First-principles data

compound & space group & functional & volume [Å³ per atom] \\
\hline
rhombohedral Ba₂GeAl & R3m & r2SCAN & 39.2 \\